Computed values

Within PET-MAD-S 1.6 (machine-learned potential), Na2CdSbH (space group P4/mmm) is found to have a bulk modulus of 37 GPa.